| Compound | System | Functional | Remark | Result |
|---|---|---|---|---|
| H-covered AlN(000-1) | reaction Ga(CH3)3(g) + H* → Ga(CH3)2* + CH4(g) (exchange with a surface group; the molecule's C atom bonds to the surface group's H atom, and the rest of the molecule stays on the surface) at a surface N atom, H on three top atoms in four, 1.00 nm² cell | transition-state theory on r2SCAN+rVV10 | not checked against measurements | log10 of the rate in s⁻¹ per unoccupied site for gas-phase reactant at 1 Torr crossing the barrier at 1100 °C 1.0; log10 of the rate in s⁻¹ per unoccupied site for gas-phase reactant at 1 Torr crossing the barrier at 1350 °C 1.0; log10 of the rate in s⁻¹ per unoccupied site for gas-phase reactant at 1 Torr crossing the barrier at 1600 °C 0.9; lg(k/s⁻¹), adsorbed state → TS, at 1100 °C 9.0; lg(k/s⁻¹), adsorbed state → TS, at 1350 °C 9.8; lg(k/s⁻¹), adsorbed state → TS, at 1600 °C 10.4 |
| Si(111), with one CH3 on each top Si atom | etch step (*Si)3Si(CH3) + H2O(g) → (*Si)3Si(OH) + CH4(g) (H2O replacing CH3), 1.15 nm² surface cell | transition-state theory on rev-vdW-DF2//r2SCAN+rVV10 | r2SCAN+rVV10 missed its lab check on barriers | base-10 logarithm of the forward rate per unoccupied site in s⁻¹, from the gas at 1 Torr, 25 °C -39.6; base-10 logarithm of the forward rate per unoccupied site in s⁻¹, from the gas at 1 Torr, 250 °C -21.7; base-10 logarithm of the forward rate per unoccupied site in s⁻¹, from the gas at 1 Torr, 600 °C -12.1 |
| clean Si(001)-(2×1) with one P atom in the nearest equivalent top-layer site not bonded to the reaction site | reaction AsH3(g) → AsH2* + H* (dissociative adsorption) at the two atoms of one dimer (bare Si and bare Si), 2.36 nm² surface cell | transition-state theory on RPBE//r2SCAN+rVV10 | r2SCAN+rVV10 missed its lab check on barriers | log10 of the rate in s⁻¹ per unoccupied site for gas-phase reactant at 1 Torr crossing the barrier at 400 °C 1.1; log10 of the rate in s⁻¹ per unoccupied site for gas-phase reactant at 1 Torr crossing the barrier at 600 °C 1.5; log10 of the rate in s⁻¹ per unoccupied site for gas-phase reactant at 1 Torr crossing the barrier at 800 °C 1.7; log10 of the rate in s⁻¹ per unoccupied site for gas-phase reactant at 1 Torr crossing the barrier at 1000 °C 1.9 |
| H-terminated InP(001)-(2×2) | reaction Si2H6(g) + H* → SiH3* + SiH4(g) (exchange with a surface group; the molecule's Si atom bonds to the surface group's H atom, and the rest of the molecule stays on the surface) at a surface P atom, one H on each dimer, 1.39 nm² cell | transition-state theory on RPBE//r2SCAN+rVV10 | not checked against measurements | log10 of the gas-surface reaction rate per available site (s⁻¹) at a reactant partial pressure of 1 Torr and 400 °C -11.8; log10 of the gas-surface reaction rate per available site (s⁻¹) at a reactant partial pressure of 1 Torr and 550 °C -9.2; log10 of the gas-surface reaction rate per available site (s⁻¹) at a reactant partial pressure of 1 Torr and 700 °C -7.3 |
| amorphous SiO₂ (4.1 OH/nm²) | etch step (*O)3Si(OH) + HF(g) → (*O)3SiF + H2O(g) (HF replacing OH), at one SiO₄ unit with initial-state Si–O distances of 1.59, 1.61, 1.64 and 1.65 Å, lateral cell area 1.45 nm² | transition-state theory on RPBE//r2SCAN+rVV10 | r2SCAN+rVV10 missed its lab check on barriers; a lower path may exist; one patch of a glass that a learned potential made; one site of one small amorphous model; the surface is metastable, as it has a lower form | base-10 logarithm of the forward rate per unoccupied site in s⁻¹, from the gas at 1 Torr, 25 °C -15.8; base-10 logarithm of the forward rate per unoccupied site in s⁻¹, from the gas at 1 Torr, 250 °C -8.0; base-10 logarithm of the forward rate per unoccupied site in s⁻¹, from the gas at 1 Torr, 600 °C -3.9; log10 of the rate coefficient in s⁻¹ for crossing the activation barrier from the adsorbed state, 25 °C -12.1; log10 of the rate coefficient in s⁻¹ for crossing the activation barrier from the adsorbed state, 250 °C -1.4; log10 of the rate coefficient in s⁻¹ for crossing the activation barrier from the adsorbed state, 600 °C 4.3 |
| Ge(110):H (1 H per top Ge) | etch step (*Ge)(*GeH)2GeH + H2(g) → (*Ge)(*GeH)GeH2 + *GeH2 (H2 breaking the Ge-Ge chain bond), 1.36 nm² surface cell | transition-state theory on rev-vdW-DF2//r2SCAN+rVV10 | r2SCAN+rVV10 missed its lab check on barriers | log10 of the forward rate per vacant site (s⁻¹) from the gas at a reactant partial pressure of 1 Torr and 25 °C -40.0; log10 of the forward rate per vacant site (s⁻¹) from the gas at a reactant partial pressure of 1 Torr and 250 °C -20.6; log10 of the forward rate per vacant site (s⁻¹) from the gas at a reactant partial pressure of 1 Torr and 600 °C -10.3 |
| clean m-HfO₂(-111) | etch step CF4(g) → CF3 (on 1 O) + F (on 1 Hf) (CF4 breaking its C-F bond), 1.31 nm² surface cell | transition-state theory on rev-vdW-DF2//r2SCAN+rVV10 | not checked against measurements | base-10 logarithm of the forward rate per unoccupied site in s⁻¹, from the gas at 1 Torr, 25 °C -25.1; base-10 logarithm of the forward rate per unoccupied site in s⁻¹, from the gas at 1 Torr, 250 °C -13.4; base-10 logarithm of the forward rate per unoccupied site in s⁻¹, from the gas at 1 Torr, 600 °C -6.9; log10 of the rate coefficient in s⁻¹ for crossing the activation barrier from the adsorbed state, 25 °C -18.2; log10 of the rate coefficient in s⁻¹ for crossing the activation barrier from the adsorbed state, 250 °C -5.1; log10 of the rate coefficient in s⁻¹ for crossing the activation barrier from the adsorbed state, 600 °C 1.9 |
| clean (2×1)-reconstructed Si₀.₂₅Ge₀.₇₅(001) under −3.0% epitaxial strain, matched to Si | reaction SiH3CH3(g) → SiH2CH3* + H* (dissociative adsorption) at the two atoms of one dimer (bare Si and bare Si), 2.36 nm² surface cell | transition-state theory on RPBE//r2SCAN+rVV10 | r2SCAN+rVV10 missed its lab check on barriers; one random arrangement of the alloy | log10 of the rate in s⁻¹ per unoccupied site for gas-phase reactant at 1 Torr crossing the barrier at 300 °C -2.5; log10 of the rate in s⁻¹ per unoccupied site for gas-phase reactant at 1 Torr crossing the barrier at 400 °C -1.9; log10 of the rate in s⁻¹ per unoccupied site for gas-phase reactant at 1 Torr crossing the barrier at 500 °C -1.4 |